Calculations on ZrO2 (space group P21/c) (baddeleyite structure, axes a < b < c, β = 99°, in tension along [100], other stresses relaxed) with r2SCAN yield a shortest interatomic distance d(Zr–O) at the highest stress for pairs that were neighbours before straining of 2.07 Å, a longest Zr-O distance at maximum stress among pairs that are neighbours in the undeformed lattice of 2.38 Å, a shortest O–O bond length at peak stress among bonds present in the unstrained crystal of 2.56 Å and a largest separation of initially neighboring oxygen atoms at the highest stress reached of 2.66 Å.